DFT results

With rev-vdW-DF2, we obtain for the band of the antisymmetric stretch of H bonded to Ru and Si (one mode per cell) at the reacting site after the step Si-H* + Ru(EtCp)(dmpd) → Si-Ru(EtCp)* + Hdmpd (dmpd = 2,4-dimethylpentadienyl) on Si(100)-(2×1), with one H on each dimer atom (1.2 nm² cell) (remark: not checked against measurements; the product may have lower forms) an I_IR per cell (E ⊥ surface) of 1.9 km/mol.
With transition-state theory on ωB97M-V//r²SCAN+rVV10, we obtain for the reaction GeH4(g) → GeH3* + H* (dissociative adsorption; GeH3 goes to the Ga atom and H to the Sb atom) at two bonded surface atoms (bare Ga and bare Sb) on adsorbate-free GaSb(110) (1.58 nm² simulation cell) (remark: r2SCAN+rVV10 missed its lab check on barriers) a log₁₀ of the rate of crossing the barrier from the gas, per free site, in s⁻¹, at p = 1 Torr and T = 400 °C of -3.5, a log₁₀ of the rate of crossing the barrier from the gas, per free site, in s⁻¹, at p = 1 Torr and T = 550 °C of -2.2, a log₁₀ of the rate of crossing the barrier from the gas, per free site, in s⁻¹, at p = 1 Torr and T = 700 °C of -1.2, a log10 of the surface reaction rate constant in s⁻¹, starting from the adsorbed state, at 400 °C of 3.2, a log10 of the surface reaction rate constant in s⁻¹, starting from the adsorbed state, at 550 °C of 4.9 and a log10 of the surface reaction rate constant in s⁻¹, starting from the adsorbed state, at 700 °C of 6.1.
Calculations on HCO adsorbed on Ru(10-15) precovered with 8.9 CO per nm² (1.35 nm² cell) with rev-vdW-DF2 (remark: the layer rearranges into a higher form than its reference, and a lower one may exist; the search may have missed a lower arrangement of the layer) yield a shortest C–Ru bond length between adsorbate and surface of 2.08 Å, a shortest H–Ru bond length between adsorbate and surface of 1.89 Å, a shortest O–Ru bond length between adsorbate and surface of 2.16 Å, a C-H bond length of the adsorbed species of 1.19 Å and a C-O bond length of the adsorbed species of 1.35 Å.
Calculations on Y at an Mo site in a-MoN (avg. over sites) with PBEsol on r²SCAN geometries (remark: not checked against measurements; a learned potential made the glass; the glass settled further at some sites; only 2 sites gave a value; sites were chosen for an easy hop of the host's atom) yield an attractive interaction energy with a neighbouring Mo vacancy (negative if repulsive) of 1.49 eV and a vacancy-hop activation energy relative to Mo self-diffusion (migration barrier difference minus binding energy) of -2.39 eV.
Calculations on the reaction O-V(NEtMe)3* → O-V(NEtMe)(NMeCHMe)* + HNEtMe (hydrogen transfer between ligands; following O-H* + V(NEtMe)4 → O-V(NEtMe)3* + HNEtMe; the grafted V is bonded to one O of the surface) on hydroxylated α-cristobalite SiO₂(101) with 4.9 single silanols per nm² (1.63 nm² simulation cell) with r²SCAN+rVV10 yield a Bader charge of the reacting V atom at the transition state of 1.91 e, a Bader charge of the reacting C atom at the transition state of 0.09 e, a Bader charge of the reacting H atom at the transition state of 0.32 e and a Bader charge of the reacting N atom at the transition state of -1.19 e.
With r²SCAN ΔSCF on r²SCAN+rVV10 geometries, we obtain for a Cl atom (in Cl3Si; bonded to Si, and to Zn of the surface; Cl-Si 2.10 Å, Cl-surface Zn 2.56 Å) of the adsorbed product of the step Si2Cl6 → SiCl3* + SiCl3* (SiCl3 = trichlorosilyl) on pristine (101̄0)-oriented slab of wurtzite-phase ZnO (at a coverage of 0.75/nm²) (remark: not checked against measurements; the product may have lower forms) a chemical shift ΔE_b of the chlorine 2p3/2 binding energy relative to chlorine bonded to silicon in Si₂Cl₆ vapour of -0.71 eV, an initial-state contribution to the Cl 2p3/2 core-level shift relative to Cl bonded to Si in gas-phase Si₂Cl₆ of 0.54 eV and a final-state effect on the Cl 2p3/2 core-electron binding energy shift from Cl bonded to Si in gaseous Si₂Cl₆ of -1.25 eV.
Calculations on the reaction Ni(acac)* → Ni(CH3C(O)CHC(CH2)O)* + H* on Si-terminated NiSi2(111) (acac: acetylacetonate) with harmonic transition-state theory on rev-vdW-DF2 (remark: this method missed its lab check on barriers; the barrier may be too low, as DFT didn't follow the whole path) yield a log10 of the forward rate coefficient in s⁻¹ at 200 °C of 6.4, a log10 of the forward rate coefficient in s⁻¹ at 300 °C of 7.5, a log10 of the forward rate coefficient in s⁻¹ at 400 °C of 8.4 and a log10 of the backward rate constant in site⁻¹ s⁻¹ at 300 °C and unit coverages of 6.5.
With RPBE on r²SCAN geometries, we obtain for vacancy-mediated migration of Mn in titanium silicocarbide (P6₃/mmc) (replacing silicon, with a silicon-site vacancy as its partner) (remark: the same calculation in r2SCAN missed its lab check) an extrinsic diffusion activation energy (fixed vacancy concentration) of 0.78 eV.